{"formula": "rhombohedral Al₄CoCuNb₂", "sg": "R3̄m", "xc": "OFR2", "computed band gap [eV]": 0.0}
{"formula": "hexagonal TaZr₅", "sg": "P6̄2m", "xc": "r²SCAN-L", "computed band gap [eV]": 0.0}
{"formula": "SrMn7O12", "sg": "Im-3", "xc": "HSEsol", "computed band gap [eV]": 0.0}
{"formula": "hexagonal AlPd₂", "sg": "P6₃/mmc", "xc": "DFT-LDA", "computed band gap [eV]": 0.0}
{"formula": "wurtzite CuH", "case": "+2.4% isotropic strain within the (0001) plane", "xc": "TPSS", "computed band gap [eV]": 0.6}
{"formula": "tetragonal AgNaS₄SnZn", "sg": "I4̄", "case": "+2% isotropic strain within the (100) plane", "xc": "DD-r²SCANH", "computed band gap [eV]": 2.4}
{"formula": "rhombohedral Ge₅Pb₃", "sg": "R3m", "case": "keeping the Sn₃Ge₅ lattice", "xc": "HSE06 hybrid DFT", "computed band gap [eV]": 0.0}
{"formula": "monoclinic CCoFe", "sg": "P2/m", "case": "↑↑↓↓ spin order", "xc": "DFT (PBEsol)", "computed band gap [eV]": 0.0}
{"formula": "monoclinic Br₄PbTl₂", "sg": "C2/m", "case": "-2.4% axial strain in the [100] direction", "xc": "HSE06 hybrid DFT", "computed band gap [eV]": 2.9}
{"formula": "cubic CoLiSiZr", "sg": "P4̄3m", "xc": "r2SCAN meta-GGA", "computed band gap [eV]": 0.0}
{"formula": "monoclinic CoGe₂", "sg": "C2/m", "case": "+3% isotropic strain within the (001) plane", "measured": "unstrained CoGe2 (phase not stated): band gap 0 eV (metallic, no gap)", "xc": "HISS", "computed band gap [eV]": 0.0}
{"formula": "tetragonal Cd₄MnRh₂", "sg": "P4/mmm", "xc": "DFT (PBEsol)", "computed band gap [eV]": 0.0}
{"formula": "triclinic AgCdCuGeSe₂Te₂", "sg": "P1", "xc": "HSE06 hybrid DFT", "computed band gap [eV]": 0.7}
{"formula": "orthorhombic Al₆Co₄NiRh", "sg": "Imm2", "xc": "HSE06 hybrid DFT", "computed band gap [eV]": 0.0}
{"formula": "Be2Zn3S5", "sg": "R3m", "xc": "MN12-SX", "computed band gap [eV]": 3.7}
{"formula": "CsBrF6", "sg": "R-3m", "xc": "GLLB-SC", "computed band gap [eV]": 6.1}